β-Si3N4 (0001) surface without adsorbates, surface N atom (bonded to 2 Si, and to Al of the adsorbate; 0.2 Å below the adsorbate-free surface's top heavy atom; N-Si 1.68 to 1.70 Å, N-adsorbate Al 1.98 Å) beside the adsorbed product of the step AlMe2(OiPr) → AlMe(OiPr)* + Me*, 0.67 nm⁻² coverage by PBEsol ΔSCF on r2SCAN+rVV10 geometries (remark: its lab check passed, but had no case like this; the surface is metastable, as it has a lower form; the product may have lower forms) -> N 1s binding energy (referenced to the vacuum level of the adsorbate-free surface, calibrated to one measured line) 402.13 eV, N 1s BE shift from the substrate signal -0.68 eV
(0001) face of wurtzite-structure ZnO after hydroxylation, carrying 5.6 OH bridges per nm², N atom (in C4H13N2OSn; bonded to 2 C and Sn) of the adsorbed product of the step O-Sn(NMe2)3* + H2O → O-Sn(NMe2)2(OH)* + HNMe2 (earlier: Sn(NMe2)4 binds at O-H and loses NMe2 as HNMe2), 0.92 nm⁻² coverage by r2SCAN ΔSCF on r2SCAN+rVV10 geometries (remark: its lab check passed, but had no case like this; the slab has an unscreened polarization field; the slab's own field lowers the top's lines by roughly 0.2 eV against the substrate's; the product may have lower forms) -> N 1s binding energy (referenced to the vacuum level of the adsorbate-free surface, calibrated to one measured line) 401.07 eV
hydroxylated monoclinic ZrO2(-111), with 4.5 bridging OH per nm², N atom (bonded to 2 C and Zr; one of 2 alike) of intact adsorbed Zr(NMe2)4, coverage 0.75 per nm² by HSE06 ΔSCF on r2SCAN+rVV10 geometries (remark: its lab check passed, but had no case like this; a bond of the surface opens) -> N 1s binding energy (referenced to the vacuum level of the adsorbate-free surface, calibrated to one measured line) 402.28 eV
bare, unpassivated (001) surface of the monoclinic polymorph of HfO2, N atom (bonded to 2 C and Hf, and to Hf of the surface; one of 2 alike) of intact adsorbed Hf(NMe2)4, 0.95 nm⁻² coverage by r2SCAN ΔSCF on r2SCAN+rVV10 geometries (remark: its lab check passed, but had no case like this; the surface is metastable, as it has a lower form; partly dissociated, with a bond stretched by over 18%; includes a rearrangement of the slab) -> N 1s binding energy (referenced to the vacuum level of the adsorbate-free surface, calibrated to one measured line) 403.18 eV
pristine GaN (10-10) facet, surface N atom (bonded to 3 Ga, and to B of the adsorbate; level with the adsorbate-free surface's top heavy atom) beside reacted B2H6 (rearranged), 1.01 nm⁻² coverage by PBEsol ΔSCF on r2SCAN+rVV10 geometries (remark: its lab check passed, but had no case like this; other products may be lower) -> N 1s binding energy (referenced to the vacuum level of the adsorbate-free surface, calibrated to one measured line) 402.34 eV, N 1s BE shift from the substrate signal 0.26 eV
α-cristobalite SiO2(101) with 4.9 NH2 per nm², surface N atom (bonded to 3 H and Si; donating an H bond to Cl, donating an H bond to N; level with the adsorbate-free surface's top heavy atom) beside reacted HCl (split into Cl (with no bond to the surface) and H (on N)), coverage 0.61 per nm² by HSE06 ΔSCF on r2SCAN+rVV10 geometries (remark: its lab check passed, but had no case like this; one of several forms of this termination; the surface is metastable, as it has a lower form; other products may be lower) -> N 1s binding energy (referenced to the vacuum level of the adsorbate-free surface, calibrated to one measured line) 405.20 eV
TiN(001)/monoclinic HfO2(010)/TiN(001) capacitor, N atom (bonded to 1 N at 1.40 Å and 4 Ti at 1.99 to 2.15 Å; 2.4 Å from the defect's centre; 0.4 Å into the electrode from the electrode's outer plane) at interstitial F (2.3 Å into the electrode from the electrode's outer plane) in a stack by PBEsol ΔSCF on r2SCAN geometries (remark: atoms' shifts narrowly missed their lab check; one small model of the interface; the stack has a lower, rebuilt form; includes a wider rearrangement of the stack; atoms move off their sites) -> Fermi-level-referenced N 1s binding energy (calibrated with one measured line) 398.29 eV, N 1s core-level shift relative to the mean binding energy inside the defect-free electrode 1.03 eV, initial-state part of ΔEB(N 1s) w.r.t. the mean EB of interior electrode sites with the defect absent 0.71 eV, final-state (FS) part of the nitrogen 1s photoemission shift from the average line inside the electrode before the defect is introduced 0.32 eV
pristine AlN (10-10) facet, surface N atom (bonded to 3 Al, and to Hf of the adsorbate; 0.1 Å above the adsorbate-free surface's top heavy atom) beside intact adsorbed Hf(NMe2)4, 0.59 nm⁻² coverage by PBEsol ΔSCF on r2SCAN+rVV10 geometries (remark: its lab check passed, but had no case like this; partly dissociated, with a bond stretched by over 18%) -> N 1s binding energy (referenced to the vacuum level of the adsorbate-free surface, calibrated to one measured line) 401.68 eV, N 1s BE shift from the substrate signal 0.33 eV
hydroxylated hexagonal La2O3(0001) with a surface OH concentration of 10.0 × 10¹⁴ cm⁻², N atom (in C6H17N2OZr; bonded to 2 C and Zr; one of 2 alike) of the adsorbed product of the step O-Zr(NEtMe)3* + H2O → O-Zr(NEtMe)2(OH)* + HNEtMe (earlier: Zr(NEtMe)4 binds at O-H and loses NEtMe as HNEtMe), 0.83 nm⁻² coverage by r2SCAN ΔSCF on r2SCAN+rVV10 geometries (remark: its lab check passed, but had no case like this; one of several forms of this termination; the surface is metastable, as it has a lower form; the product may have lower forms; a little less sure, as it converged slowly) -> N 1s binding energy (referenced to the vacuum level of the adsorbate-free surface, calibrated to one measured line) 401.10 eV
β-Ga2O3 (010) surface without adsorbates, N atom (in NH2; bonded to 2 H, and to 2 Ga of the surface) of the adsorbed product of the step NH3 → NH2* + H* (NH3 dissociates at a bond to H), 0.73 nm⁻² coverage by PBEsol ΔSCF on r2SCAN+rVV10 geometries (remark: its lab check passed, but had no case like this; the surface is metastable, as it has a lower form; the product may have lower forms) -> N 1s binding energy (referenced to the vacuum level of the adsorbate-free surface, calibrated to one measured line) 405.33 eV
bare Ge(100), with buckled dimers (p(2×2)), N atom (in C6H18N3Ti; bonded to 2 C and Ti, and to Ge of the surface) of the adsorbed product of the step Ti(NMe2)4 → Ti(NMe2)3* + NMe2*, coverage 0.78 per nm² by HSE06 ΔSCF on r2SCAN+rVV10 geometries (remark: its lab check passed, but had no case like this; the product may have lower forms) -> N 1s binding energy (referenced to the vacuum level of the adsorbate-free surface, calibrated to one measured line) 403.91 eV
clean rutile TiO2(110), N atom (in H3N2; bonded to H and N, and to Ti of the surface; accepting an H bond from O) of the adsorbed product of the step N2H4 → NHNH2* + H* (N2H4 dissociates at a bond to H), 0.87 nm⁻² coverage by HSE06 ΔSCF on r2SCAN+rVV10 geometries (remark: the product may have lower forms) -> N 1s binding energy (referenced to the vacuum level of the adsorbate-free surface, calibrated to one measured line) 404.39 eV
(111)-oriented TiN with one NH on every N site of the next growth layer, surface N atom (bonded to 3 Ti, and to Al of the adsorbate; level with the adsorbate-free surface's top heavy atom) beside intact adsorbed AlMe2Cl, 1.08 nm⁻² coverage by PBEsol ΔSCF on r2SCAN+rVV10 geometries (remark: its lab check passed, but had no case like this; an idealized termination; a bond of the surface opens) -> N 1s core-level binding energy relative to EF (calibrated against one experimental peak) 396.08 eV, N 1s BE shift from the substrate signal -1.35 eV
amorphous Si2N2O slab with 1.7 NH2/nm², 3.4 OH/nm² and 3.4 NH/nm² on its surface, surface N atom (bonded to 3 H and Si; donating an H bond to Cl, donating an H bond to N; 0.5 Å below the adsorbate-free surface's top heavy atom) beside intact adsorbed BCl3, 0.85 nm⁻² coverage by PBEsol ΔSCF on r2SCAN+rVV10 geometries (remark: its lab check passed, but had no case like this; one small patch, and a learned potential made the glass; the surface is metastable, as it has a lower form; a bond of the surface opens) -> N 1s binding energy (referenced to the vacuum level of the adsorbate-free surface, calibrated to one measured line) 406.09 eV, N 1s BE shift from the substrate signal 3.80 eV
clean Ti(0001), N atom (in C6H12NSi2; bonded to 2 Si, and to 3 Ti of the surface) of reacted SiMe3(NHSiMe3) (split into C6H12NSi2 (on Ti) and 7 × H (on Ti)), 0.84 nm⁻² coverage by r2SCAN ΔSCF on r2SCAN+rVV10 geometries (remark: its lab check passed, but had no case like this; other products may be lower) -> N 1s core-level binding energy relative to EF (calibrated against one experimental peak) 397.30 eV
θ-TaN(0001), with a full layer of NH in the places of the next N, surface N atom (bonded to 3 Ta, and to Hf of the adsorbate; level with the adsorbate-free surface's top heavy atom) beside the adsorbed product of the step N-H* + Hf(NMe2)4 → N-Hf(NMe2)3* + HNMe2, 1.12 nm⁻² coverage by r2SCAN ΔSCF on r2SCAN+rVV10 geometries (remark: its lab check passed, but had no case like this; an idealized termination; the program warned about the relaxation's electronic state; the slab is probably too thin, so it may be 0.4 eV off; the product may have lower forms) -> N 1s core-level binding energy relative to EF (calibrated against one experimental peak) 395.48 eV, N 1s BE shift from the substrate signal -2.43 eV, initial-state contribution to the substrate-referenced nitrogen 1s binding-energy shift -2.04 eV, final-state contribution to the N 1s core-level shift relative to the substrate peak -0.39 eV
amorphous InGaZnO4 with 6.9 OH per nm², N atom (in C8H19N2Ta; bonded to 2 C and Ta) of the adsorbed product of the step O-H* + O-Ta(NtBu)(NEt2)2* → (O)2Ta(NtBu)(NEt2)* + HNEt2 (earlier: Ta(NtBu)(NEt2)3 binds at O-H and loses NEt2 as HNEt2), coverage 0.86 per nm² by PBEsol ΔSCF on r2SCAN+rVV10 geometries (remark: its lab check passed, but had no case like this; one small patch, and a learned potential made the glass; the surface is metastable, as it has a lower form; the product may have lower forms) -> N 1s binding energy (referenced to the vacuum level of the adsorbate-free surface, calibrated to one measured line) 402.23 eV
bare (001) surface of C54-TiSi2, N atom (bonded to 2 Si and 2 Ti of the surface) of reacted Co(CO)3(NO) (split into C3CoO3 (on Si and Ti), N (on Si and Ti) and O (on Si and Ti)), 0.64 nm⁻² coverage by PBEsol ΔSCF on r2SCAN+rVV10 geometries (remark: its lab check passed, but had no case like this; the thin slab distorts; the surface is metastable, as it has a lower form; other products may be lower) -> N 1s core-level binding energy relative to EF (calibrated against one experimental peak) 397.05 eV
SiO2/4H-SiC structure (polar faces) after nitridation, N atom (bonded to 4 Si at 1.80 to 1.92 Å; 4.2 Å from the defect's centre; 1.0 Å into the amorphous SiO2 from the interface at the Si face (0001) of 4H-SiC) at an O vacancy (charge +2; 3.9 Å into the amorphous SiO2 from the interface at the Si face (0001) of 4H-SiC) in a stack by HSE06 ΔSCF (remark: atoms' shifts narrowly missed their lab check; one small model of the interface; not converged with the cell's size) -> binding-energy separation between the N 1s core level and the 4H-SiC VBM (calibrated with one measured line) 398.42 eV
pristine InP (110) facet, N atom (in N2, which has no bond to the surface; bonded to N; one of 2 alike) of reacted N2O (split into N2 (with no bond to the surface) and O (on P)), 0.68 nm⁻² coverage by HSE06 ΔSCF on r2SCAN+rVV10 geometries (remark: its lab check passed, but had no case like this; other products may be lower; less sure, as electrons probably drifted into a level that the hole pulls down; a charge-transfer final state, so the main line may lie higher) -> N 1s binding energy (referenced to the vacuum level of the adsorbate-free surface, calibrated to one measured line) 406.61 eV
clean Ir(111), N atom (in a molecule with no bond to the surface; bonded to 2 C and Si) of intact adsorbed SiH3(NiPr2), 0.98 nm⁻² coverage by RPBE ΔSCF on r2SCAN+rVV10 geometries (remark: its lab check passed, but had no case like this; at best metastable, as a reacted form is lower) -> N 1s core-level binding energy relative to EF (calibrated against one experimental peak) 397.45 eV
amorphous Al2O3 with 7.2 OH per nm², N atom (bonded to 2 C and Hf; one of 3 alike) of intact adsorbed Hf(NEtMe)4, coverage 0.45 per nm² by PBEsol ΔSCF on r2SCAN+rVV10 geometries (remark: its lab check passed, but had no case like this; one small patch, and a learned potential made the glass; the surface is metastable, as it has a lower form; at best metastable, as a reacted form is lower) -> N 1s binding energy (referenced to the vacuum level of the adsorbate-free surface, calibrated to one measured line) 403.07 eV
amorphous Ta2O5 between TiN(001) electrodes with 5.2 more O per nm², N atom (bonded to 4 Ti at 2.08 to 2.17 Å and 1 Al at 2.09 Å; bonded to the added Al; in the electrode's outer plane) at Al on Ti's site (0.3 Å outside the electrode's outer plane) in a stack by PBEsol ΔSCF on r2SCAN geometries (remark: atoms' shifts narrowly missed their lab check; one small model of the interface) -> Fermi-level-referenced N 1s binding energy (calibrated with one measured line) 396.49 eV, N 1s core-level shift relative to the mean binding energy inside the defect-free electrode -0.99 eV, initial-state part of ΔEB(N 1s) w.r.t. the mean EB of interior electrode sites with the defect absent -0.93 eV, final-state (FS) part of the nitrogen 1s photoemission shift from the average line inside the electrode before the defect is introduced -0.06 eV
clean Cu(100), N atom (in NH2; bonded to 2 H, and to 2 Cu of the surface) of the adsorbed product of the step NH3 → NH2* + H* (NH3 dissociates at a bond to H), 0.99 nm⁻² coverage by RPBE ΔSCF on r2SCAN+rVV10 geometries (remark: the product may have lower forms) -> N 1s core-level binding energy relative to EF (calibrated against one experimental peak) 397.61 eV